First-principles data

gaseous TaCl5(C2H4), name: pentachloro(ethylene)tantalum; ωB97M-V//ωB97X-D3(BJ); change in the cation's energy on relaxing from the neutral's geometry (the cation is rearranged) -1.33 eV; change in the anion's energy on relaxing from the neutral's geometry -0.49 eV
cubic RuTi (#221), vacancy-mediated copper diffusion, substitutional on the Ti site, paired with a Ti vacancy, chemical potentials limited by the elemental phases or spontaneous vacancy formation, competing compounds neglected; r²SCAN (remark: this method missed its lab check; may not be converged with the cell's size; an upper bound; diffusion in real samples may be far faster); activation energy of diffusion with equilibrium vacancies (Ru-rich) 5.16 eV; activation energy of diffusion with equilibrium vacancies (Ti-rich) 6.86 eV
polar orthorhombic (Pca21) HfO2 with Ca on 3.12% of the cation sites and compensating vacancies on 1.56% of the O sites, lattice-matched to the polar phase's (111) plane under -3% biaxial strain, own minimum-energy orientation, cation disorder from a single Hf31CaO63 SQS; GGA-PBEsol (remark: not checked against measurements); shortest edge of the pseudocubic cell 4.986 Å; middle edge of the pseudocubic cell 5.008 Å; longest edge of the pseudocubic cell 5.166 Å
gaseous HfEtCl3, name: trichloro(ethyl)hafnium; ωB97X-D3(BJ); Hf-C distance (center to ligand) 2.172 Å; Hf-Cl distance (center to ligand) 2.328 Å; smallest C-Hf-Cl angle 105 degrees; largest C-Hf-Cl angle 106 degrees; smallest Cl-Hf-Cl angle 113 degrees; largest Cl-Hf-Cl angle 114 degrees
monoclinic HfO2, complex of nitrogen at an interstitial site and a sulfur dopant on an oxygen site, O site (3 × Hf, 2.04–2.14 Å), q = -3; r²SCAN (remark: such values missed their lab check); initial-state O 1s binding-energy shift from the perfect crystal (one atom 2.2 Å from the defect's centre) -0.70 eV; initial-state O 1s binding-energy shift from the perfect crystal (one atom 2.6 Å from the defect's centre, the lower in value of 2 sorts there) -1.40 eV; initial-state O 1s binding-energy shift from the perfect crystal (one atom 2.6 Å from the defect's centre, the higher in value of 2 sorts there) -0.55 eV; initial-state O 1s binding-energy shift from the perfect crystal (one atom 2.7 Å from the defect's centre) -0.54 eV; initial-state O 1s binding-energy shift from the perfect crystal (one atom 3.9 Å from the defect's centre) -0.71 eV; initial-state O 1s binding-energy shift from the perfect crystal (one atom 4.0 Å from the defect's centre) -0.79 eV
Si0.5Ge0.5(001) 2×1, H-covered, strained to Si, −2.0%, reaction H* + H* → H2(g) (recombinative desorption) at neighbouring atoms of two dimers in one row (Si-H and Si-H), cell cross-section 2.36 nm² parallel to the surface; RPBE//r2SCAN+rVV10 (remark: not checked against measurements; one random arrangement of the alloy); reaction energy (to the separated products) 2.14 eV; reaction energy (to the adsorbed products, before desorption) 2.17 eV; desorption energy of the gaseous product -0.03 eV
Mg-substituted wurtzite ZnO (33.3% cation-site substitution), -3% biaxially strained (0001) film, disorder represented by a single Zn32Mg16O48 SQS, concerted polarization flip through the flat-layered hexagonal structure; GGA-PBEsol (remark: not checked against measurements); switching barrier 332.1 meV per formula unit; energy of the reversed state relative to the start, with the dopants left in place -0.1 meV per formula unit
transition state in the aqueous cleavage of the Si-O bond of Si(CH3)2-O in the ring Si(CH3)2O(SiH2O)2 (a cluster model of a low-k organosilicate) by water, 3 further explicit waters, in pure water, direct path with no adduct; at this point: Si-O forms, Si-O breaks and 4 H transfers; ωB97M-V/SMD//B3LYP-D4; Si-O Wiberg bond order (bond to the leaving group) 0.10; intrinsic atomic orbital charge on the central Si 1.69 e; intrinsic atomic orbital charge on the leaving O -1.10 e; Si-O Wiberg bond order (forming bond) 0.50
O2 as a molecular interstitial in an amorphous oxide with cation composition In:Zn = 1:2, site bordering a void, molecular O2 with S = 1 for q = 0, O–In bond length 2.62 Å, other O without metal bonds; HSE06 (relaxed in HSE06) (remark: a learned potential made the glass; not checked against measurements, and a related check on crystals missed; one site in one model); transition level below conduction band (0/-2) 0.54 eV; transition level below conduction band (0/-1) 0.69 eV; transition level below conduction band (-1/-2) 0.39 eV
Al_4 on clean W-terminated WC(0001), lowest-energy non-flat-lying structure; r2SCAN+rVV10; shortest Al-Al distance within the cluster 2.55 Å; shortest distance to a surface W atom 2.61 Å; net Hirshfeld spin moment on the cluster 0.0 μB; adhesion energy against the free cluster frozen in this shape (positive if bound) 9.37 eV
diamond-cubic Ge (Fd-3m), Ni on Ge's site, net spin 2 μB at charge 0 and 1 μB at charge -1; r²SCAN (remark: the spin is unsure; such energies were too low in their lab check); vertical emission energy if radiative (electron capture at charge 0) 0.28 eV; vertical photoionization energy (hole release from charge 0) 0.16 eV
thermal ALD of TiSi2 on Si-terminated C54-TiSi2(111) from Ti(CH3CH(CH3)O)4, then Si2Cl6, then H2, doses: 10 Pa for 2 s then 100 Pa for 10 s then 100 Pa for 10 s, with 5 s purges; a mean-field microkinetic model on optB88-vdW//rev-vdW-DF2 (worse than guessing on published processes) (remark: this model missed its lab check; the model has no sink for the precursor's carbon, so any that stays limits growth; saturation is unsure, as dense layers rebuild the surface; no growth of TiSi2, with solid TiC favoured; that may be false, as this functional puts deposition too far uphill); net Si growth per cycle (100 °C) 0.00 atoms/nm²; net Ti growth per cycle (100 °C) 0.00 atoms/nm²
an O vacancy in amorphous In-Ga-Zn oxide (In:Ga:Zn = 3:1:2), 168-atom sample no. 7, Fermi level at the conduction band minimum, against ½O2; DD-PBE0 (remark: a learned potential made the glass; not checked against measurements); lowest formation energy plus long-range migration barrier (charge +2) 3.73 eV
one V atom on free-standing nanoporous graphene with a H-terminated one-ring pore (6 C atoms removed, 6 rim atoms each bonded to one H), at the saddle point for penetration through the sheet; r2SCAN+rVV10; deformation energy of the sheet 6.14 eV
the reaction Al(CH3CH(CH2)CH3)2(CH3CH(CH3)O)* → Al(CH3CH(CH2)CH3)(CH3CH(CH3)O)* + CH3CH(CH2)CH3* on Al-terminated γ-TiAl(110); RPBE//rev-vdW-DF2; activation barrier from the adsorbed reactant 0.08 eV; energy of the transition state relative to the gas-phase reactant -0.21 eV
second transition state in the aqueous cleavage of the Si-O bond of Si(CH3)(OH)2-OSiH3 (a cluster model of a low-k organosilicate) by water (helped by NH3), 3 further explicit waters, etchant at 1 mol/L, associative path; at this point: Si-O breaks; B3LYP-D4/C-PCM; Si-O distance (bond to the leaving group) 2.254 Å; magnitude of the imaginary frequency 167 cm-1
a-InGaZnO4, O atom (neighbours Zn at 1.89 Å (which has 4 O), Zn at 1.91 Å (3 O), In at 2.07 Å (5 O); 2.46 Å from the defect) at an O vacancy (charge 0; the missing O was bonded to 1 In, 1 Ga and 1 Zn; nearest metals In at 1.4 Å, Ga at 1.6 Å, Zn at 2.3 Å, Zn at 2.8 Å and Zn at 3.0 Å), convolved with a 1 eV broadening function, energies calibrated on the observed peak of ZnO; LAK with a full core hole on r2SCAN geometries (remark: not checked against measurements; a learned potential made the glass); peak cross-section of the O K-edge absorption (1st of 3 peaks) 0.85 Mb; peak cross-section of the O K-edge absorption (2nd of 3 peaks) 0.95 Mb; peak cross-section of the O K-edge absorption (3rd of 3 peaks) 0.47 Mb
surface reaction NiCl2(ads) + Si(ads) → NiCl(ads) + SiCl(ads) on Ni-terminated δ-Ni2Si(100) in the b < a < c setting; optB88-vdW//rev-vdW-DF2 (remark: the same calculation in rev-vdW-DF2 missed its lab check; the surface itself rearranges; the saddle is only one stage's, and another may be higher; DFT didn't follow the whole path); activation barrier from the separately adsorbed reactants 0.25 eV
Zr3Al2 (P42/mnm); r2SCAN+rVV10//rev-vdW-DF2 (remark: only collinear orders in a small cell were searched); net magnetic moment per formula unit 0.22 μB; largest atomic moment 0.12 μB
gas-phase reaction ZrCl3(hmds) → ZrCl3 + hmds, hmds: bis(trimethylsilyl)amido; a collision-limit estimate on ωB97M-V//PBE0-D3(BJ) (remark: not checked against measurements); log10 of an upper bound on the high-pressure rate constant in s⁻¹ (200 °C) -28.9; log10 of an upper bound on the high-pressure rate constant in s⁻¹ (300 °C) -20.2; log10 of an upper bound on the high-pressure rate constant in s⁻¹ (400 °C) -14.2
amorphous mixed oxide of indium, gallium and zinc in the atomic proportions 2:3:1, In atom (bonded to 5 O; 3.50 Å from the defect) at interstitial H (charge -1; as H on metal; nearest metals Ga at 1.6 Å, In at 2.2 Å, Ga at 3.0 Å, Zn at 3.0 Å and Ga at 3.3 Å); LAK on r2SCAN geometries (remark: such values missed their lab check, which had only other elements; a learned potential made the glass; usually not the lowest form at this charge; includes a lasting rearrangement of the glass); quadrupole coupling C_Q of ¹¹⁵In 156 MHz
silylation channel of the gas-phase IrCl3 + Si2H6 reaction leading to Ir(SiH3)Cl2 + SiH3Cl; ωB97M-V//ωB97X-D3(BJ) (remark: not checked against measurements; strong spin-orbit coupling is left out); reaction enthalpy at 298 K -186.9 kJ/mol; Gibbs energy of reaction at 100 °C and 1 bar -188.4 kJ/mol; Gibbs energy of reaction at 200 °C and 1 bar -188.5 kJ/mol; Gibbs energy of reaction at 300 °C and 1 bar -188.4 kJ/mol; Gibbs energy of reaction at 400 °C and 1 bar -188.3 kJ/mol
single Mo adatom on the Al-terminated C2/m Al8Mo3(100) surface, cut: ideal, termination: lowest energy, cell angle β: 101°; GGA-PBEsol (remark: the same calculation in r2SCAN missed its lab check on pure metals' adatoms; its lowest form is Mo on Al's site plus Al adatom; a lower path may exist; uses lower magnetic states in which it wasn't relaxed); migration barrier (across [0-10]) 2.47 eV; activation energy of diffusion, formation plus migration (across [0-10], stoichiometric crystal at 300 °C) 3.71 eV; migration barrier counted from the lowest metastable state on its path (across [0-10]) 2.40 eV; saddle-point energy relative to the unreconstructed defect (across [0-10]) 2.14 eV
rutile TiO2 with 2 Al_Ti and 1 V_O per 8-f.u. cell, (110) epilayer, -1% biaxial strain, most stable atomic arrangement identified, sp. gr. Cm, ideal rutile crystal axes chosen so that a ≤ b; LDA (remark: the same calculation in PBEsol on the r2SCAN+rVV10 structure missed its lab check); optical permittivity along a 5.56; optical permittivity along b 5.56; optical permittivity along c 6.46